Calculated properties

* HfO₂ (polar orthorhombic Pca2₁) doped with La on 6.25% of the cation sublattice and charge-balanced by vacancies on 1.56% of O sites, clamped to the polar phase's (001) plane at 0% biaxial strain, in its own lowest orientation, one quasi-random Hf30La2O63 cell: HSE06 on r2SCAN+rVV10 geometries (remark: not checked against measurements) energy relative to the polar orthorhombic Pca2_1 film 0.0 meV per formula unit
* Al/Ta-codoped ZrO₂ in the antipolar Pbca phase, 6.25 cation% Al and 6.25 cation% Ta, clamped to the polar phase's (001) plane at 0% biaxial strain, in its own lowest orientation, one quasi-random Zr28Al2Ta2O64 cell: PBEsol (remark: not checked against measurements) energy relative to the polar orthorhombic Pca2_1 film 13.5 meV per formula unit
* charge-compensated Er-doped tetragonal ZrO₂ (P42/nmc) with Er on 6.25% of cation sites and vacancies on 1.56% of O sites, clamped to the polar phase's (001) plane at +2% biaxial strain, in its own lowest orientation, one quasi-random Zr30Er2O63 cell: r2SCAN+rVV10 (remark: this method missed its lab check; the tetragonal cell is distorted, and is tetragonal only on average) energy relative to the polar orthorhombic Pca2_1 film 10.4 meV per formula unit
* charge-compensated Be-doped tetragonal Hf₀.₅Zr₀.₅O₂ (P42/nmc) with Be on 3.12% of cation sites and vacancies on 1.56% of O sites, clamped to the polar phase's (001) plane at 0% biaxial strain, in its own lowest orientation, one quasi-random Zr16Hf15BeO63 cell: PBEsol (remark: the same calculation in r2SCAN+rVV10 missed its lab check; the tetragonal cell is distorted, and is tetragonal only on average) energy relative to the polar orthorhombic Pca2_1 film 18.0 meV per formula unit
* antipolar orthorhombic (Pbca) HfO₂ doped with 6.25 cat.% Sc, charge-compensated by oxygen vacancies on 1.56% of the O sites, clamped to the polar phase's (001) plane at +3% biaxial strain, in its own lowest orientation, one quasi-random Hf30Sc2O63 cell: PBEsol (remark: not checked against measurements) energy relative to the polar orthorhombic Pca2_1 film -28.5 meV per formula unit
* monoclinic (P21/c) HfO2 with Nd on 6.25% of the cation sites and compensating vacancies on 1.56% of the O sites, clamped to the polar phase's (001) plane at 0% biaxial strain, in its own lowest orientation, one quasi-random Hf30Nd2O63 cell: r2SCAN (remark: not checked against measurements) energy relative to the polar orthorhombic Pca2_1 film -29.7 meV per formula unit
* ZrO₂ (polar orthorhombic, No. 29) doped with La and Ta on 6.25% and 6.25% of the cation sites respectively, clamped to the polar phase's (001) plane at +2% biaxial strain, in its own lowest orientation, one quasi-random Zr28La2Ta2O64 cell: LDA (remark: not checked against measurements) energy relative to the polar orthorhombic Pca2_1 film -8.6 meV per formula unit
* Gd-doped monoclinic HfO₂ (P21/c) with Gd on 6.25% of cation sites and charge-compensating vacancies on 1.56% of O sites, clamped to the polar phase's (001) plane at -3% biaxial strain, in its own lowest orientation, one quasi-random Hf30Gd2O63 cell: HSE06 on r2SCAN+rVV10 geometries (remark: not checked against measurements) energy relative to the polar orthorhombic Pca2_1 film -34.6 meV per formula unit
* Gd-doped monoclinic Hf₀.₅Zr₀.₅O₂ (P21/c) with Gd on 12.5% of cation sites and charge-compensating vacancies on 3.12% of O sites, clamped to the polar phase's (111) plane at +2% biaxial strain, in its own lowest orientation, one quasi-random Hf14Zr14Gd4O62 cell: HSE06 on r2SCAN+rVV10 geometries (remark: not checked against measurements; the polar phase is strongly distorted) energy relative to the polar orthorhombic Pca2_1 film 13.7 meV per formula unit
* HfO₂ (polar orthorhombic Pca2₁) doped with In on 6.25% of the cation sublattice and charge-balanced by vacancies on 1.56% of O sites, clamped to the polar phase's (001) plane at -2% biaxial strain, in its own lowest orientation, one quasi-random Hf30In2O63 cell: r2SCAN+rVV10 (remark: not checked against measurements) energy relative to the polar orthorhombic Pca2_1 film -25.6 meV per formula unit
* Hf₀.₅Zr₀.₅O₂ (polar orthorhombic Pca2₁) doped with Ba on 3.12% of the cation sublattice and charge-balanced by vacancies on 1.56% of O sites, clamped to the polar phase's (111) plane at +2% biaxial strain, in its own lowest orientation, one quasi-random Zr16Hf15BaO63 cell: PBEsol (remark: not checked against measurements) energy relative to the polar orthorhombic Pca2_1 film 0.0 meV per formula unit
* antipolar orthorhombic (Pbca) ZrO₂ doped with 6.25 cat.% Ba, charge-compensated by oxygen vacancies on 3.12% of the O sites, clamped to the polar phase's (111) plane at -2% biaxial strain, in its own lowest orientation, one quasi-random Zr30Ba2O62 cell: r2SCAN+rVV10 (remark: not checked against measurements) energy relative to the polar orthorhombic Pca2_1 film -34.4 meV per formula unit
* ZrO₂ (polar orthorhombic Pca2₁) doped with La on 6.25% of the cation sublattice and charge-balanced by vacancies on 1.56% of O sites, clamped to the polar phase's (111) plane at -3% biaxial strain, in its own lowest orientation, one quasi-random Zr30La2O63 cell: r2SCAN (remark: not checked against measurements) energy relative to the polar orthorhombic Pca2_1 film -1.5 meV per formula unit
* monoclinic (P21/c) HfO2 with Y on 12.5% of the cation sites and compensating vacancies on 3.12% of the O sites, clamped to the polar phase's (001) plane at -2% biaxial strain, in its own lowest orientation, one quasi-random Hf28Y4O62 cell: LDA (remark: not checked against measurements) energy relative to the polar orthorhombic Pca2_1 film -3.3 meV per formula unit
* Ba-doped monoclinic Hf₀.₅Zr₀.₅O₂ (P21/c) with Ba on 6.25% of cation sites and charge-compensating vacancies on 3.12% of O sites, clamped to the polar phase's (001) plane at -2% biaxial strain, in its own lowest orientation, one quasi-random Hf15Zr15Ba2O62 cell: LDA (remark: not checked against measurements) energy relative to the polar orthorhombic Pca2_1 film -8.8 meV per formula unit
* charge-compensated Sr-doped tetragonal ZrO₂ (P42/nmc) with Sr on 6.25% of cation sites and vacancies on 3.12% of O sites, clamped to the polar phase's (111) plane at -2% biaxial strain, in its own lowest orientation, one quasi-random Zr30Sr2O62 cell: r2SCAN (remark: the same calculation in r2SCAN+rVV10 missed its lab check; the tetragonal cell has distorted in this method) energy relative to the polar orthorhombic Pca2_1 film -29.9 meV per formula unit